Simulation summary

LaYN$_2$ [P4/mmm] by RPA@r²SCAN => energy of mixing from LaN and YN in the Fm-3m structure 102.5 meV/atom